Simulation summary

Crystal & System & Theory & Remark & Result \\
\hline
cluster of 4 Ti atoms on the bare AlN(10-10) surface & most stable flat-lying geometry & r²SCAN+rVV10 & the flat form isn't level & min. d(Ti–Ti), intracluster 2.62 Å; distance to the nearest surface N atom 1.91 Å; overall charge state of the cluster from Bader charge analysis 2.20 e; net Hirshfeld spin moment of the cluster 0.5 μ_B; cluster–substrate binding energy excluding the relaxation of the detached cluster (positive = bound) 11.53 eV \\
alpha-quartz O2Si & complex of interstitial H and a Mg atom occupying a Si lattice site, charge 0, spin 1/2, about C1 symmetry, nucleus: O with 1 Si at 1.61 Å and 1 Mg at 1.89 Å, with the most spin & HSE & - & ¹⁷O hyperfine coupling (A_xx + A_yy + A_zz)/3 -30.7 MHz; ¹⁷O anisotropic hfi parameter (A∥ − a)/2 -76.0 MHz; C_Q(¹⁷O) -7.68 MHz; η 0.83; atomic spin population (Voronoi partitioning) 0.484 electrons; N_s↑ − N_s↓ in the atom's PAW sphere 0.007 electrons \\
InGaZnO4 (amorphous, 6.9 surface OH per nm²) & surface Ga atom (bonded to 3 O, and to Cl of the adsorbate; 1.1 Å below the adsorbate-free surface's top heavy atom) beside reacted MoO2Cl2 (split into ClMoO2 (on O) and Cl (on Ga)), areal coverage of 0.86 per square nanometer & HSE06 ΔSCF on r²SCAN+rVV10 geometries & its lab check passed, but had no case like this; one small patch, and a learned potential made the glass; the surface is metastable, as it has a lower form; other products may be lower & gallium 2p3/2 core-electron binding energy shift (ΔCEBE) from the same level in the substrate 0.83 eV \\
wurtzite-structure AlN with 25% of its cation sites occupied by Sc & (0001)-oriented film at +2% biaxial strain, single Al36Sc12N48 special quasirandom structure, monodomain & GGA-PBEsol & not checked against measurements & C11 294 GPa; C12 132 GPa; C13 126 GPa; C33 173 GPa; C44 112 GPa \\
OH-containing amorphous SiO2 (OH/Si molar ratio 1/6, cell composition Si36O75H6) & reaction Si-OH + HCl → Si-Cl + H2O of one molecule with one Si-OH bond, for one reaction site picked to give a low-energy transition state, where O joining 1 H and 1 Si at 125° is displaced from Si bonded to 4 O, breaking a 1.61 Å bond & r²SCAN+rVV10 & this method missed its lab check on reaction energies; the glass is a bond-switching model & final-state energy relative to the free reactant molecule and pristine glass (by-product in the gas phase, negative if exoergic) 0.38 eV \\
H_i in a-In-Ga-O (In:Ga = 1:5) & mean for oxygen sites bound to 4 Ga & r²SCAN & a learned potential made the glass; not checked against measurements & energy relative to the mean O site, charge state +1 0.12 eV \\
a-In–Ga–Zn–O with cation ratio In:Ga:Zn = 2:1:3 & O atom (bonded to 1 In, 1 Ga and 2 Zn at 1.97 to 2.17 Å), quenched sample no. 1, free of defects & LAK on r²SCAN geometries & such values missed their lab check; a learned potential made the glass & C_Q(¹⁷O) -3.00 MHz \\
a-In–Ga–Zn–O with cation ratio In:Ga:Zn = 1:3:2 & O atom (bonded to 3 Ga; to 1 In and 2 Ga without the defect; 3.36 Å from the defect) at an O vacancy (charge +2; the missing O was bonded to 1 In, 1 Ga and 1 Zn; nearest metals In at 2.4 Å, Zn at 2.4 Å, Ga at 3.2 Å, Ga at 3.3 Å and In at 3.4 Å) & r²SCAN & not checked against measurements; a learned potential made the glass; includes a lasting rearrangement of the glass; without the cell's charged background, about 0.2 eV higher per unit of positive charge; with the core hole its sign may differ & O 1s binding energy shift without final-state effects, relative to the O average in the defect-free film 0.21 eV; initial-state O 1s core-level binding energy shift relative to the same atom in the defect-free structure 0.82 eV \\
Si & Sn–vacancy pair, total magnetic moment 1 μB for q = +1 and 2 μB for q = 0 & HSE & it has rearranged away from the named sites; the spin is unsure; from an extrapolated curve; such barriers missed their lab check, and real ones can be far lower & classical hole capture barrier at charge 0 from the configuration coordinate diagram 1.54 eV \\
borosilicate glass with a 4:15 molar ratio of boron to silicon (model composition Si30B8O72) & reaction B-O + NH3 → B-NH2 + H-O of one molecule with one B-O bond, at one 1.37 Å bond picked for a low product, with the attacked B bonded to 3 O, and the leaving O to 2 B at an angle of 130° to the bond, with the molecule beside it, before it reacts & r²SCAN+rVV10 & the glass is a bond-switching model & distance between the attacked B and the leaving O 1.44 Å; d(B–N) between the attacked atom and the N from the molecule 1.66 Å; separation between the incoming molecule's N and the transferred H 1.02 Å; distance between the leaving O and the transferred H 2.76 Å \\
clean W(110) surface & reaction Mo(CO)6 → Mo(CO)5* + CO* at a full inhibitor layer of pyridine (bound by pyridine → C5H4N* + ½ H2; 4.7 per nm²), less one molecule per cell,, 1.48 nm² surface unit cell, gas-phase pressure of 10 Pa & transition-state theory on optB88-vdW//r²SCAN+rVV10 & not checked against measurements; from a constrained structure, not a true saddle; other bonds change too; the inhibitors move aside, over an unknown barrier; the top may be a constrained point on the way into the layer; with estimated vibrations & log10 of the net rate per site in s⁻¹ at 150 °C, for this reaction in the absence of competing ones 1.3; log10 of the net rate per site in s⁻¹ at 250 °C, for this reaction in the absence of competing ones 0.5; log10 of the net rate per site in s⁻¹ at 350 °C, for this reaction in the absence of competing ones 0.0 \\
gas-phase reaction SiCl2(OH)2 → SiCl(OH)2 + Cl & - & a collision-limit estimate on ωB97M(2)//PBE0-D3(BJ) & not checked against measurements & log10 of the upper limit to the high-pressure-limit rate constant (s⁻¹) at 200 °C -35.7; log10 of the upper limit to the high-pressure-limit rate constant (s⁻¹) at 300 °C -26.4; log10 of the upper limit to the high-pressure-limit rate constant (s⁻¹) at 400 °C -19.9 \\